Within rev-vdW-DF2//r2SCAN+rVV10, the reaction SiH4(g) + H* → SiH3* + H2(g) (exchange with a surface group; the molecule's Si atom gives one of its own H atoms to the leaving group, and takes the surface's) at a surface Si atom on H/Si(111) (1.15 nm² supercell) (remark: not checked against measurements) is found to have an activation energy with respect to the adsorbed reactant of 2.25 eV, a transition state energy with respect to the isolated reactants of 2.11 eV, a reverse barrier height with respect to the products in their adsorbed state of 2.38 eV and an energetic span of the reaction path, desorption included (largest rise from any state to a later one) of 2.25 eV.
Within PBE0-D3(BJ)/SMD//B3LYP-D4, the aqueous cleavage of the Si-O bond of Si(OPO(OH)2)(OSiH3)2-OSiH3 (a cluster model of SiO2) by water (helped by H3PO4) (3 extra explicit H2O, [etchant] = 1 M, associative pathway) (remark: this method missed its lab check; in ωB97M-V/SMD it lies below a neighboring minimum, so is no barrier from that side) is found to have a TS3 free energy vs. free reactants (Si-O bond rupture, 25 °C) of 32.6 kJ mol⁻¹.
An In atom (with a share of the trapped electrons; neighbours O at 2.10, 2.17, 2.24 and 2.35 Å; nearest metal In at 2.91 Å; 3.29 Å from the defect) at interstitial H (charge -1; as a hydroxyl; nearest metals Zn at 2.4 Å, Ga at 2.9 Å, In at 2.9 Å, In at 2.9 Å and In at 3.0 Å) in amorphous In-Ga-Zn oxide (In:Ga:Zn = 2:1:1) was studied in HSE06 on r2SCAN geometries (remark: such values missed their lab check, which had only other elements; a learned potential made the glass; it may ionize in a larger cell; metals trap two of the electrons, and in HSE06 such forms are almost never as stable as charge +1), where its quadrupole coupling constant C_Q of ¹¹⁵In equals -125 MHz and its EFG tensor asymmetry equals 0.61.
Within r2SCAN, Sn on Ti's site next to a vacancy of Ti in α-Ti (space group P63/mmc) (in the lowest form on its migration path) (remark: a rival form or path lies close; the same calculation in PBEsol missed its lab check) is found to have an Ω_rel of -3.0 Å3.
the gas-phase reaction WCl5(OSiMe3) → WCl5 + OSiMe3 was studied in a collision-limit estimate on CCSD(T)//PBE0-D3(BJ) (remark: not checked against measurements; spin-orbit coupling is treated only roughly), where its log10 of the upper limit to the high-pressure-limit rate constant (s⁻¹) at 200 °C equals -18.6, its log10 of the upper limit to the high-pressure-limit rate constant (s⁻¹) at 300 °C equals -11.9 and its log10 of the upper limit to the high-pressure-limit rate constant (s⁻¹) at 400 °C equals -7.2.
Within rev-vdW-DF2, the reaction CCN* → C2* + N* on Ru(10-15) is found to have a C-N separation at the saddle point for the dissociating bond of 1.90 Å, a rigid-slab imaginary frequency at the first-order saddle point, given as a positive number of 531 1/cm, a net atomic Bader charges summed over the adsorbate in the transition state of -1.41 e and a ZPE correction to the forward barrier of -0.05 eV.
Within r2SCAN ΔSCF on r2SCAN+rVV10 geometries, a C atom (bonded to 2 H, C and Al, and to Hf of the surface) of intact adsorbed AlEt3 on hydroxylated monoclinic HfO2(-111) surface (2.3 terminal OH/nm², 2.3 bridging OH/nm²) (θ = 0.76 nm⁻²) (remark: its lab check passed, but had no case like this; a bond of the surface opens) is found to have a C 1s BE (vs. E_vac of the adsorbate-free surface, one-point calibration to experiment) of 288.67 eV.
Within r2SCAN on HSE06 geometries, the (V_Si–O_N) defect complex in disilicon dinitride oxide (Si2N2O) (space group Cmc2_1) (charge 0, spin 1/2, about C1 symmetry, nucleus: Si with 1 O at 1.62 Å and 3 N at 1.70 to 1.89 Å, 3.08 Å from the atom with the most spin) (remark: the isotropic part lacks core polarization) is found to have an isotropic hyperfine interaction with the ²⁹Si nucleus of -28.6 MHz and an anisotropic ²⁹Si hyperfine constant b (A∥ = a + 2b) of -3.48 MHz.
the gas-phase reaction Al(CH3CH(CH3)O)(CH3)2 → Al(CH3)3 + CH3CHO was studied in transition-state theory on r2SCAN-D4//PBE0-D3(BJ) with Lindemann falloff (remark: the same calculation in ωB97M-V missed its lab check on main-group rates; the saddle lies below the separated products), where its log10 of the rate constant in s⁻¹ at 300 °C in 100 Pa of N2 equals 0.1.
Within PBEsol (partly with r2SCAN force constants) + T-matrix and Boltzmann transport, Cl on As's site in zinc-blende GaAs (space group F-43m) (neutral, Cl relaxed off the site, 1e20 defects/cm³) (remark: the same calculation in r2SCAN missed its lab check; rough, as an atom is too loosely held to be harmonic) is found to have a κ_lat at 300 K with boundary scattering (L = 20 nm) of 3.94 W m-1 K-1, a κ_lat at 300 K with boundary scattering (L = 100 nm) of 6.08 W m-1 K-1 and a κ_lat at 300 K with boundary scattering (L = 1000 nm) of 8.24 W m-1 K-1.
The reaction AsH3(g) + H* → AsH2* + H2(g) (exchange with a surface group; the molecule's H atom bonds to the surface group's H atom, and the rest of the molecule stays on the surface) at a surface P atom on H-covered In0.5Ga0.5P(001)-2×2 (one H on each dimer, 1.28 nm² cell) was studied in RPBE//r2SCAN+rVV10 (remark: not checked against measurements; one random arrangement of the alloy), where its adsorption energy prior to reaction, negative for binding equals 0.15 eV, its reaction energy ΔE, separated reactants → separated products equals 0.58 eV, its energy of reaction from isolated reactants to adsorbed products, before any product desorbs equals 0.59 eV and its E_des of the gaseous product equals -0.01 eV.
Within RPBE//rev-vdW-DF2, the dissociation step *Al(C2H5)Cl2 → *AlCl2 + *C2H5 on the (110) facet of NiAl terminated by both Al and Ni is found to have an activation energy from the adsorbed reactant of 0.74 eV and an apparent activation barrier, referenced to the gas-phase reactant of 0.14 eV.
Within r2SCAN, tetragonal (P42/nmc) ZrO2 with Sb on 18.8% of the cation sites and compensating vacancies on 4.69% of the O sites (stress-free, one quasi-random Zr26Sb6O61 cell) (remark: the same calculation in r2SCAN+rVV10 missed its lab check; the tetragonal cell is distorted, and is tetragonal only on average) is found to have a ΔE vs. Pca2_1 of -27.4 meV per formula unit.
Within r2SCAN, Lu-doped monoclinic HfO2 (P21/c) with Lu on 6.25% of cation sites and charge-compensating vacancies on 1.56% of O sites (0 GPa, Hf30Lu2O63 quasirandom supercell, single configuration) (remark: not checked against measurements) is found to have a ΔE vs. Pca2_1 of -55.4 meV per formula unit.
Ag at the Σ3 (111)[1-10] symmetric tilt grain boundary in bcc Mo (one solute atom per 0.69 nm²) was studied in PBEsol (remark: only its sign in r2SCAN was checked against measurements), where its change in ideal work of separation per segregant atom, Rice-Wang thermodynamic model, segregant remaining at its as-fractured site (negative if embrittling) equals -0.84 eV.
SH adsorbed on hydroxylated α-Al2O3(0001) with 15.3 × 10¹⁴ bridging OH per cm² (non-dissociative adsorption, θ = 0.73 nm⁻²) was studied in rev-vdW-DF2//r2SCAN+rVV10 (remark: not checked against measurements), where its E_slab+ads − E_slab − E_ads,free equals -0.64 eV.
Within scalar-relativistic PBE0, an isolated pair of neutral Be atoms (lowest electronic state found, classical scattering by the repulsive part of the potential, by centre-of-mass energy) (remark: not checked against measurements) is found to have a momentum-transfer cross section at 100 eV of 0.815 Å², a momentum-transfer cross section at 300 eV of 0.326 Å², a momentum-transfer cross section at 1000 eV of 0.0938 Å² and a momentum-transfer cross section at 3000 eV of 0.0228 Å².
Mo(CO)6 adsorbed on a full inhibitor layer of methanesulfonic acid (bound by MeSO3H + NH2* → CH3SO3* + NH3; 3.4 per nm²), less one molecule per cell, on a-Si3N4 with 4.3 NH2/nm² and 4.3 NH/nm² (surface cell area 1.16 nm²) was studied in transition-state theory on HSE06-D3(BJ)//r2SCAN+rVV10 (remark: not checked against measurements; one patch of a glass that a learned potential made; the slab has a lower form; with estimated vibrations), where its molecular desorption activation energy from the local Arrhenius slope at 250 °C equals 0.66 eV, its log10(k_des/s⁻¹) for molecular desorption at 150 °C equals 8.5, its log10(k_des/s⁻¹) for molecular desorption at 250 °C equals 10.1 and its log10(k_des/s⁻¹) for molecular desorption at 350 °C equals 11.1.
An In atom (with a share of the trapped electrons; neighbours O at 2.18, 2.19, 2.22, 2.25 and 2.32 Å; nearest metal In at 2.86 Å; 4.14 Å from the defect) at interstitial H (charge -1; as a hydroxyl; nearest metals Ga at 2.3 Å, In at 2.4 Å, In at 2.4 Å, Zn at 2.5 Å and Ga at 2.5 Å) in amorphous indium gallium zinc oxide with an atomic ratio of In:Ga:Zn = 2:2:1 was studied in r2SCAN (remark: not checked against measurements; a learned potential made the glass; it may ionize in a larger cell; metals trap two of the electrons, and in HSE06 such forms are almost never as stable as charge +1; without the cell's charged background, about 0.2 eV higher per unit of positive charge; with the core hole its sign may differ), where its In 1s BE shift (initial state only) vs. mean In BE of the defect-free film equals -0.07 eV and its In 1s binding energy shift in the initial-state approximation, relative to the same atom without the defect equals 0.41 eV.
Within r2SCAN+rVV10//rev-vdW-DF2, the reaction 3 Mo(PF3)6(g) + SiH3CH3(g) → Mo3Si(s) + 18 PF3(g) + H2(g) + CH4(g) (remark: this method missed its lab check, putting depositions too far uphill) is found to have an electronic reaction energy ΔE_r of 11.30 eV, a ΔG at 200 °C with each gas at 1 bar of -2.29 eV, a ΔG at 300 °C with each gas at 1 bar of -4.86 eV and a ΔG at 400 °C with each gas at 1 bar of -7.37 eV.
Within HSE06, interstitial As in 2H-WSe2 (space group P63/mmc) (remark: a lower state may be missing; may be too deep; this method missed its lab check) is found to have an E(0/-1) - E_VBM of 0.50 eV and an E_CBM - E(0/-1) of 1.02 eV.
Within harmonic transition-state theory on r2SCAN+rVV10//rev-vdW-DF2, bond scission in WCl5* giving WCl4* + Cl* on Si-terminated tetragonal WSi2(112) after adsorption of an additional 14.5 Si atoms nm⁻² (supercell area of 1.24 nm²) (remark: the same calculation in rev-vdW-DF2 missed its lab check on clean surfaces' barriers; the search may have missed a lower arrangement of the layer) is found to have a log10 of the rate constant of the forward reaction in s⁻¹ at 200 °C of 10.2, a log10 of the rate constant of the forward reaction in s⁻¹ at 300 °C of 10.6, a log10 of the rate constant of the forward reaction in s⁻¹ at 400 °C of 11.0 and a common logarithm of the reaction probability per molecule striking the surface from the gas at 300 °C of 0.0.
the H + Lu system (two neutral atoms in free space) (lowest state found, E(AB) − E(A) − E(B)) was studied in scalar-relativistic LDA (remark: not checked against measurements), where its interaction potential at an internuclear distance of 0.3 Å equals 484.5 eV, its interaction potential at an internuclear distance of 0.35 Å equals 330.1 eV, its interaction potential at an internuclear distance of 0.4 Å equals 233.3 eV, its interaction potential at an internuclear distance of 0.45 Å equals 168.9 eV, its interaction potential at an internuclear distance of 0.5 Å equals 124.1 eV and its interaction potential at an internuclear distance of 0.6 Å equals 69.42 eV.
Within ωB97M-V//r2SCAN+rVV10, the reaction B(CH3)3(g) → B(CH3)2* + CH3* (dissociative adsorption; B(CH3)2 goes to the C atom and CH3 to the Si atom) at an atom of a step's edge and a top atom bonded to it (bare C and bare Si) on otherwise H-covered 4H-SiC(0001) with bilayer steps (2.62 nm² cell) (remark: not checked against measurements) is found to have an adsorption energy prior to reaction, negative for binding of -0.61 eV and an energy of reaction, from isolated reactants to product of -2.69 eV.
HF2⁻-induced Si–Si cleavage of Si(SiH3)2(OH)-SiH3 in water (cluster model for Si) (3 extra explicit H2O, [etchant] = 1 M, associative pathway) was studied in ωB97M-V/SMD//B3LYP-D4 (remark: this method missed its lab check), where its electronic energy of the reactant complex relative to the isolated reactants equals -36.5 kJ mol⁻¹, its electronic energy of the first transition state (Si-F bond formation) relative to the separated reactants equals -8.2 kJ mol⁻¹, its electronic energy of intermediate 1 (adduct) referenced to the infinitely separated reactants equals -22.6 kJ mol⁻¹, its ΔE_elec of INT2 (bond broken, new group on the center) vs. separated reactants equals 6.9 kJ mol⁻¹, its electronic energy of TS3 (2 H transfers) relative to the separated reactants equals 15.7 kJ mol⁻¹ and its electronic energy of the product complex relative to the isolated reactants equals -152.4 kJ mol⁻¹.
CN adsorbed on the Si/Ti termination of Ti5Si3(0001) was studied in RPBE//rev-vdW-DF2 (remark: the same calculation in rev-vdW-DF2 missed its lab check; the program warned about an electronic state), where its formation energy (gas-phase references: CH4, NH3, H2) equals 1.11 eV.
subsurface interstitial O under the Ta(110) surface (1.6 O atoms/nm², most stable site 2.15 to 4.3 Å deep) was studied in BEEF-vdW on rescaled rev-vdW-DF2 geometries (remark: the same calculation in rev-vdW-DF2 missed its lab check on pure metals), where its reaction energy for H2O(g) → O(absorbed) + H2(g) (negative if exothermic) equals -1.18 eV and its energy with respect to surface-adsorbed O equals 1.45 eV.
Within harmonic transition-state theory on r2SCAN+rVV10//rev-vdW-DF2, N–O bond cleavage in adsorbed NO, leaving N* and O*, on NiSi(111) with mixed Ni/Si termination (remark: the same calculation in rev-vdW-DF2 missed its lab check on barriers) is found to have a log10 of the rate constant of the forward reaction in s⁻¹ at 200 °C of 11.0, a log10 of the rate constant of the forward reaction in s⁻¹ at 300 °C of 11.4, a log10 of the rate constant of the forward reaction in s⁻¹ at 400 °C of 11.7 and a log10 of the reverse rate constant in s⁻¹ at 300 °C, per site at unit coverages of -12.6.
Within scalar-relativistic Hartree-Fock, the Na + Ni system (two neutral atoms in free space) (lowest electronic state found, head-on collision, vs. center-of-mass energy) (remark: not checked against measurements) is found to have a distance of closest approach r_0 at E = 3 eV of 1.913 Å, a distance of closest approach r_0 at E = 10 eV of 1.406 Å, a distance of closest approach r_0 at E = 30 eV of 1.119 Å, a distance of closest approach r_0 at E = 100 eV of 0.859 Å, a distance of closest approach r_0 at E = 300 eV of 0.627 Å and a distance of closest approach r_0 at E = 1000 eV of 0.4214 Å.
Within ωB97M-V//ωB97X-D3(BJ), gaseous AlMe2(GeH3) (name: (germyl)dimethylaluminium) is found to have a Ge 4p contribution to the hole orbital after ionisation without geometry relaxation of 44 %, a C 2p contribution to the hole orbital after ionisation without geometry relaxation of 20 %, an Al 3p contribution to the hole orbital after ionisation without geometry relaxation of 13 %, a H 1s contribution to the hole orbital after ionisation without geometry relaxation of 13 %, an ionized-orbital character not attributable to occupied free-atom shells (vertical ionization) of 4 % and a root-mean-square (RMS) radius of the orbital from which the electron is removed in vertical ionization of 2.1 Å.
Within rev-vdW-DF2, solid Cu2(C14H25N2O)2 (C14H25N2O has SMILES COC(=NC1CCCCC1)[N-]C1CCCCC1) (molecular crystal, space group P21/c, 2 formula units per primitive cell) is found to have a mean r(Cu–N) of 1.877 Å, a mean bridged Cu-Cu distance of 2.454 Å, a closest intermolecular H···H contact of 2.08 Å, a smallest intermolecular C–H separation of 2.78 Å, a smallest intermolecular O–H separation of 2.56 Å and a smallest intermolecular Cu–C separation of 3.86 Å.
an isolated pair of neutral Mo and Te atoms (lowest electronic state found, head-on collision, by centre-of-mass energy) was studied in scalar-relativistic r2SCAN (remark: not checked against measurements), where its distance of closest approach r_0 at E = 1000 eV equals 0.707 Å and its distance of closest approach r_0 at E = 3000 eV equals 0.507 Å.